Calculated properties

With DFT-LDA, we obtain for the 8-formula-unit perovskite BaZrO3 cell containing 2 La in place of Ba and 1 vacant Ba site (unstressed, most stable arrangement identified, Pm space group, pseudo-cubic notation with a ≤ b ≤ c) (remark: the same calculation in PBEsol on the r2SCAN+rVV10 structure missed its lab check) an aa component of the electronic dielectric tensor of 4.89, a b-axis optical permittivity of 4.90 and a high-frequency dielectric constant along c of 4.95.

With r²SCAN, we obtain for a Ga atom (bonded to 5 O; 3.78 Å from the defect) at an O vacancy (charge 0; the missing O was bonded to 1 In and 2 Ga; nearest metals In at 1.4 Å, Ga at 1.5 Å, Ga at 2.5 Å, In at 3.4 Å and Ga at 3.6 Å) in a-In-Ga-O (cation ratio In:Ga = 1:5) (remark: such values missed their lab check; a learned potential made the glass; the sign means little, as η is near 1) a ⁷¹Ga quadrupolar coupling constant C_Q of -5.8 MHz and an electric field gradient asymmetry parameter of 0.90.

Calculations on the band of the skeletal bend at CH bonded to two C and Ru (mixed with the antisymmetric Ru-C stretch of CH bonded to two C and Ru; 4 modes per cell) at the reacting site after the step RuCp2 → Ru(C5H5)* + C5H5* on Ru(0001), with a quarter layer of O in hcp hollows (2×2) (computational cell 1.0 nm² in area) with r²SCAN+rVV10 (remark: such values missed their lab check in r2SCAN+rVV10; the product may have lower forms) yield a mean harmonic wavenumber weighted by IR intensity of 599 cm-1 and a harmonic frequency with H replaced by D of 525 cm-1.

With r²SCAN+rVV10, we obtain for the reaction SH* → S* + H* (decomposition of an adsorbed fragment; the group's H moves to a surface Si atom that is two bonds from its site) at the two atoms of one dimer (Si-SH and Si-H) on otherwise adsorbate-free Si0.5Ge0.5(001) 2×1 surface, epitaxially strained to Si (−2.0%) (slab model with a 2.36 nm² lateral cell) (remark: one random arrangement of the alloy; the reference surface relaxed to a lower form) a R(H-Si) in the transition-state geometry, new bond of 1.65 Å, a TS bond length of the S–H bond that is cleaved of 1.92 Å and a lower bound on the imaginary frequency of the transition state of 689 cm-1.

With a mean-field microkinetic model on optB88-vdW//rev-vdW-DF2 (worse than guessing on published processes), we obtain for thermal atomic layer deposition of iridium on Ir(111) from alternating pulses of Ir(hfac)(CO)2 and N2O (doses: 10 Pa for 2 s then 100 Pa for 10 s, with 5 s purges, hfac: hexafluoroacetylacetonate) (remark: this model missed its lab check; the model has no sink for the precursor's carbon, so any that stays limits growth; self-limited growth; the outcome rests on a by-product's vapour pressure, which is very unsure) a net growth per cycle (GPC) of Ir at 400 °C of 2.0 atoms/nm².

With DD-r²SCAN + one-dimensional multiphonon theory with HSE06 coupling, we obtain for the point defect Pd_{Ti} in rutile TiO2 (total magnetic moment 2 μB for q = +2 and 1 μB for q = +1) (remark: the same atoms are lower as another defect; depends on the cell's size; the host also self-traps holes; from an extrapolated curve; such values missed their lab check badly, and real capture can be far faster) a direct MPE hole capture cross section at 300 K (initial charge +1) of 1.2e-15 cm².

Calculations on the reaction C6H6* → cyclo[CCHCHCHCHCH]* + H* on Ru/Si-terminated CsCl-type RuSi(110) precovered with 14.4 Si per nm² (slab area 0.97 × 10⁻¹⁴ cm² per cell) with RPBE//rev-vdW-DF2 (remark: the surface itself rearranges) yield a reverse reaction barrier with respect to separately adsorbed products of 1.59 eV.

With HISS, we obtain for a silicon dangling bond backed by two Si and one O near the interface of SiO2 on Si0.75Ge0.25(001) biaxially strained to Si (0.7 Å into the Si0.75Ge0.25 from interface 2, total charge +1, reaction: Si-H → H in one of that atom's back bonds) (remark: one path at one site in one model; the end is hardly a minimum; the same calculation in HSE06 missed its lab check) a final-state energy relative to the neutral passivated site and a hole at the valence-band top of Si0.75Ge0.25 of 1.91 eV.

With HSE06 ΔSCF on r²SCAN+rVV10 geometries, we obtain for a surface O atom (bonded to H and Zr, and to Si of the adsorbate; 0.9 Å above the adsorbate-free surface's top heavy atom) beside intact adsorbed SiCl4 on hydroxylated monoclinic ZrO2(-111) surface (4.5 bridging OH/nm²) (adsorbate coverage of 0.75 per nm²) (remark: its lab check passed, but had no case like this; partly dissociated, with a bond stretched by over 18%; a bond of the surface opens) a BE(O 1s) relative to E_vac of the surface prior to adsorption (single-line experimental calibration) of 537.27 eV and an O 1s relative binding energy (substrate line set to zero) of 2.64 eV.

With r²SCAN+rVV10, we obtain for the reaction Sn-O-H* + AlMe3 → Sn-O-AlMe2* + CH4 (next cycle's ligand exchange; following O-H* + SnCl4 → O-SnCl3* + HCl and then O-SnCl3* + H2O → O-SnCl2(OH)* + HCl and then O-SnCl2(OH)* + H2O → O-SnCl(OH)2* + HCl and then O-SnCl(OH)2* + H2O → O-Sn(OH)3* + HCl; the grafted Sn is bonded to one O and one OH of the surface) on (101) surface of α-cristobalite SiO2 with 4.9 Q³ silanols per nm² (simulation box cross-sectional area: 1.63 nm2) (remark: the starting surface has a lower form; charges from the smooth valence density) a Bader charge Q_B (reacting O, TS) of -1.19 e, a Bader charge Q_B (reacting H, TS) of 0.45 e, a Bader charge Q_B (reacting Al, TS) of 2.33 e and a Bader charge Q_B (reacting C, TS) of -0.59 e.

Calculations on InGaZnO4:Hf (R3m) at a doping concentration of 4.9×10²⁰ cm⁻³ (4% of Zn replaced) (crystalline, Ga and Zn in distinct layers, ordered neutral dopants, lattice constants fixed at pristine r2SCAN values, SOC neglected) with TASK on r²SCAN geometries (remark: the same calculation in HSE06 missed its lab check) yield a c-axis optical effective mass of the undoped host at the same electron density in the rigid-band approximation of 0.444 m₀ and a conductivity effective mass perpendicular to c (pristine host, rigid-band model, same electron density) of 0.415 m₀.

Calculations on the recoil ejection of O from the surface of bare bixbyite In2O3(111) (PKA: outermost O, 3 O-In bonds to the surface, polar angle 25° from the outward normal, random unblocked azimuth, 1.78 nm² cell, 0 K) with r²SCAN molecular dynamics (remark: not checked against measurements; not converged with the k-mesh; from the kinematics of one elastic head-on hit from behind, so not a sputtering threshold) yield a minimum incident He ion energy to reach the recoil threshold of 10.7 eV, a minimum incident Ne ion energy to reach the recoil threshold of 6.92 eV, a minimum incident Ar ion energy to reach the recoil threshold of 8.36 eV, a minimum incident Kr ion energy to reach the recoil threshold of 12.7 eV, a minimum incident Xe ion energy to reach the recoil threshold of 17.6 eV and a threshold electron energy for knock-on ejection of 47.6 keV.

Calculations on ZB GaN containing 12.5% beryllium and 12.5% silicon (cation basis) (relaxed lattice parameters and positions (zero stress), one Ga36Be6Si6N48 SQS, no configurational averaging) with DFT-LDA (remark: not checked against measurements) yield a unit-cell dimension a of 4.354 Å.

Calculations on the Sb primary knock-on atom (PKA) in Sb2Te3 (tetradymite, 140-atom cell, T = 0 K, lattice relaxed with r2SCAN+rVV10, knock-on atom with 6 Te neighbours, launched along [-0.84 1 -0.16 -0.28], 14° from pointing straight at a bonded neighbour, 0.8 Å miss distance from the Te atom 3.1 Å ahead, one MD trajectory, recoil energy 10.9 eV) with r²SCAN molecular dynamics yield a distance between the recoiling atom and its original site 7.9 fs into the recoil of 0.33 Å, a distance between the recoiling atom and its original site 10.64 fs into the recoil of 0.44 Å, a distance between the recoiling atom and its original site 16.19 fs into the recoil of 0.66 Å, a distance between the recoiling atom and its original site 25.08 fs into the recoil of 0.99 Å, a distance between the recoiling atom and its original site 36.42 fs into the recoil of 1.30 Å and a distance between the recoiling atom and its original site 53.99 fs into the recoil of 1.48 Å.

With HSE06 on r²SCAN geometries, we obtain for AlAs (F-43m) with a substitutional silicon concentration of 1.4×10²¹ cm⁻³ (6.25% of the aluminum sublattice) (periodically repeated neutral dopants, lattice constants fixed at the undoped r2SCAN values, no SOC) (remark: this method missed its lab check) an electron optical mass of 0.466 m₀ and an unscreened plasma frequency of 2.01 eV.

Calculations on an Al vacancy near the SiO2/polar-Al0.25Ga0.75N interfaces (1.4-Å depth in Al0.25Ga0.75N relative to interface 2, (000-1) (N-polar) Al0.25Ga0.75N face adjoining SiO2, bonded to 4 N atoms) with TASK (remark: one site in one model; the defect moves or rebonds away from this site; includes a wider rearrangement of the stack; the same calculation in HSE06 missed its lab check) yield a U_eff (q = 0) of -1.14 eV and a U_eff (q = -1) of 1.12 eV.